[r2SCAN meta-GGA] TiSe/AlN (0001) contact: interfacial energy σ = 1.61 J m⁻²